Calculated properties

- ordered Hf0.25Zr0.5Ti0.25Si2 [Cm, monoclinic], neutral antisite Ti on the Si sublattice (site 3 of 6), 24 atoms per supercell: PBE electronic density of states near the Fermi level (within about 0.4 eV) 0.407 states/eV per atom
- Sc2AuGaTe5 [P3m1, trigonal], neutral antisite Sc on the Au sublattice, 36 atoms per supercell: rev-vdW-DF2 electronic density of states near the Fermi level (within about 0.4 eV) 0.366 states/eV per atom
- ordered Ta0.5Nb0.5WS0.5Se3.5 [Pm, monoclinic]: PBE+D3(BJ) electronic density of states near the Fermi level (within about 0.4 eV) 0.374 states/eV per atom, E_mix (ref. Nb2W2SSe7 and Ta2W2SSe7, both Pm) -0.385 meV per atom
- Ti3CN2 [P-3m1, trigonal], substitutional B impurity at the N site, with 12.5% boron: PBE electronic density of states near the Fermi level (within about 0.4 eV) 0.321 states/eV per atom
- NbReSi [P31m, trigonal], substitutional Ge impurity at the Si site (6-fold site), 1 in every 9 substituted: r2SCAN+SOC electronic density of states near the Fermi level (within about 0.4 eV) 0.456 states/eV per atom
- PtPd2NiSi4 [Pm, monoclinic]: LAK electronic density of states near the Fermi level (within about 0.4 eV) 0.247 states/eV per atom
- VMoS4 [P-1, triclinic]: r2SCAN+rVV10 electronic density of states near the Fermi level (within about 0.4 eV) 0.484 states/eV per atom
- YGa2 [P6/mmm, hexagonal]: PW91 electronic density of states near the Fermi level (within about 0.4 eV) 0.436 states/eV per atom
- Zr2Rh4AlPb [R-3m, rhombohedral], substitutional Sc impurity at the Zr site, 1 in every 8 substituted: PBEsol electronic density of states near the Fermi level (within about 0.4 eV) 0.605 states/eV per atom
- YSc5N6 [P-3m1, trigonal]: r2SCAN electronic density of states near the Fermi level (within about 0.4 eV) 0.014 states/eV per atom
- Nb2MoSi6 [C222], neutral Nb vacancy, 36-atom cell: optB88-vdW electronic density of states near the Fermi level (within about 0.4 eV) 0.297 states/eV per atom
- WMoSi4 [Cmmm], neutral Si-on-Mo antisite, 48-atom cell: PBE electronic density of states near the Fermi level (within about 0.4 eV) 0.248 states/eV per atom
- MoGeSi [Cmcm], W substituting for Mo, 8.33% W: PBE electronic density of states near the Fermi level (within about 0.4 eV) 0.196 states/eV per atom
- tetragonal WSi2, substitutional As impurity at the Si site, with 25% arsenic: MS2 electronic density of states near the Fermi level (within about 0.4 eV) 0.267 states/eV per atom
- Au2Bi [Fd-3m, cubic], neutral vacancy on the Bi sublattice, 24 atoms per supercell: PBE electronic density of states near the Fermi level (within about 0.4 eV) 0.333 states/eV per atom
- AlB2-type LuB2 [P6/mmm, hexagonal]: TPSS electronic density of states near the Fermi level (within about 0.4 eV) 0.282 states/eV per atom
- Co3Ni2Si10 [P-1, triclinic], substitutional Cu impurity at the Ni site, 1 in every 4 substituted: LDA electronic density of states near the Fermi level (within about 0.4 eV) 0.185 states/eV per atom
- rock-salt SnP [Fm-3m], neutral P-on-Sn antisite, 32-atom cell: PBE electronic density of states near the Fermi level (within about 0.4 eV) 0.343 states/eV per atom
- ordered Sn0.2Si0.3Ge0.5 [Cm, monoclinic], substitutional Al impurity at the Sn site (site 2 of 2), 1 in every 6 substituted: AM05 electronic density of states near the Fermi level (within about 0.4 eV) 0.102 states/eV per atom
- Bi3Se4 [R-3m, rhombohedral]: LDA (remark: doubtful) electronic density of states near the Fermi level (within about 0.4 eV) 0.350 states/eV per atom
- L12 NiPt3, substitutional Mn impurity at the Ni site, 1 in every 8 substituted: r2SCAN+rVV10 electronic density of states near the Fermi level (within about 0.4 eV) 1.111 states/eV per atom, spin polarization ratio near the Fermi energy -35.30 %, largest on-site spin moment 3.970 Bohr magnetons
- SnGeCSi9 [Cm], Co substituting for Si (site 6 of 9), 3.7% Co: PBE electronic density of states near the Fermi level (within about 0.4 eV) 0.188 states/eV per atom
- Ta3Nb2C5 [C2/m]: PBEsol electronic density of states near the Fermi level (within about 0.4 eV) 0.333 states/eV per atom
- TiWPd2Si4 [P4/mmm, tetragonal]: rev-vdW-DF2 electronic density of states near the Fermi level (within about 0.4 eV) 0.494 states/eV per atom